With HSE06, we obtain for CrMnP2 [Pmn2_1, orthorhombic] a calculated E_gap of 0.00 eV. Calculations on Y3InTe2 [Immm, orthorhombic] with r2SCAN+rVV10 yield an unscreened Drude plasma energy of 2.58 eV, a smallest principal Drude plasma energy ħω_p of 2.16 eV, a lowest plasmon energy ħω_pl of 14.19 eV, an αs (opaque sample) of 56 %, a visible light transmittance of a 10 nm film of 41 % and a width of the hyperbolic region of 0.00 eV. With r2SCAN, we obtain for TaVRh2 [P4/mmm] a calculated band gap including spin-orbit coupling of 0.00 eV. Calculations on Ba2La2Co4O11 [P2/m, monoclinic] with r2SCAN+U yield a largest spin magnetic moment in an atom-centered sphere of 2.60 μB. Calculations on RaAc2MnS5 [I4/mcm, tetragonal] with r2SCAN+rVV10 yield a Mn-site μ_spin magnitude (incl. SOC) of 4.01 μB. With r2SCAN+U, we obtain for Rb2BaPu2O7 [I4/mmm] a cell volume per atom of 17.9 A^3/atom. Calculations on Sr2BN2Br [R-3m, rhombohedral] with GW (G₀W₀@r2SCAN) yield a calculated Eg^dir of 4.76 eV, a Z_VBM of 0.78, a quasiparticle renormalization factor Z at the CBM of 0.85, a calculated band gap including spin-orbit coupling of 4.31 eV and a calculated smallest direct gap including spin–orbit coupling (SOC) of 4.76 eV. With r2SCAN, we obtain for NpO2Cl2 [Pnma] a Np-site μ_spin magnitude (incl. SOC) of 0.71 μB. With r2SCAN, we obtain for CaSn(OH)2Br2 [P3m1, trigonal] an occupation n_5s per Sn atom of 1.9, an occupied Sn 5s band center relative to the valence band maximum of -4.48 eV, an occupation n_5p per Sn atom of 1.0, an occupied Sn 5p band center relative to the valence band maximum of -3.73 eV, an occupation n_2p per O atom of 5.1 and an occupied O 2p band center relative to the valence band maximum of -3.90 eV. Calculations on NaLi3MnH6 [R-3m, rhombohedral] with r2SCAN yield a TN of 18 K, a magnetic transition temperature (MFA) of 23 K, a Weiss temperature of -18 K, a magnon bandwidth W of 13 meV and a largest spin-wave velocity of 5.6 km/s. Calculations on Na3La5Cl18 [P-6, hexagonal] with r2SCAN+rVV10 yield an energy spacing of the two uppermost valence bands of 0.00 eV. Calculations on Ce2YbPdPt2Sn3 [Amm2, orthorhombic] with r2SCAN yield an ωp of 1.56 eV, a vF,rms of 1.35 ×10⁵ m/s, a ρλ of 38.0 ×10⁻¹⁶ Ω m², a minimum plasma frequency of 1.23 eV, a highest plasma frequency ωp in any direction of 1.92 eV and a resistivity × MFP along the best axis of 27.1 ×10⁻¹⁶ Ω m².